- MgCdZnS3 [P3m1]: PET-OMAD-S+D3(BJ) (machine-learned potential) shear modulus (Hill average) 19.30 GPa, Young's modulus (Hill average) 52.83 GPa, elastic constant C11 97.35 GPa, elastic constant C12 51.84 GPa, elastic constant C13 47.97 GPa, elastic constant C33 113.3 GPa
- WSiC2 [Cm, monoclinic]: SevenNet-0 (machine-learned potential) shear modulus (Hill average) 52.42 GPa, Young's modulus (Hill average) 147.1 GPa, Poisson's ratio (Hill average) 0.403, longitudinal speed of sound in a polycrystal 6.160 km/s, transverse speed of sound in a polycrystal 2.479 km/s, elastic Debye temperature 370.5 K
- CaHf2Pb2 [P4/nmm, tetragonal]: MACE-MPA-0 (machine-learned potential) shear modulus (Hill average) 14.75 GPa, Young's modulus (Hill average) 40.90 GPa, elastic constant C11 61.99 GPa, elastic constant C12 59.31 GPa, elastic constant C13 49.43 GPa, elastic constant C33 108.9 GPa
- zinc-blende SiGe [F-43m]: GFN1-xTB (tight binding) shear modulus (Hill average) 39.32 GPa, Young's modulus (Hill average) 100.7 GPa, elastic constant C11 114.8 GPa, elastic constant C12 57.39 GPa, elastic constant C44 48.57 GPa